DFT results

Formula  Space group  System  Theory  r²SCAN+U emission energy Eem of Mn²⁺ [eV]
Mg27Te17Se6S4  F-43m  -  r²SCAN+U, scaled to measurement  2.67
monoclinic GaZnMgS3Cl  P2_1/m  -  r²SCAN+U, scaled to measurement  1.81
rhombohedral CaHfB2O6  R-3  -  r²SCAN+U, scaled to measurement  2.27
tetragonal Zn2GeSiN4  I-4  -  r²SCAN+U, scaled to measurement  1.98
tetragonal InZnMgLiO4  I-4m2  -  r²SCAN+U, scaled to measurement  1.82
ilmenite-type TiZnO3  -  -  r²SCAN+U, scaled to measurement  1.76
kurnakovite (MgB3O3(OH)5·5H2O)  -  -  r²SCAN+U, scaled to measurement  1.62
tetragonal ZrCaLi2F8  I-4m2  -  r²SCAN+U, scaled to measurement  2.11
Ag2Cd2P3S9  R32  -  r²SCAN+U, scaled to measurement  1.50
tetragonal BeMgF4  I4_1/a  -  r²SCAN+U, scaled to measurement  2.44
monoclinic GaZn2MgLiO5  P2_1  ion: Mn2+  r²SCAN+U, scaled to measurement  2.38
monoclinic ZnSb2F8  C2/m  -  r²SCAN+U, scaled to measurement  2.10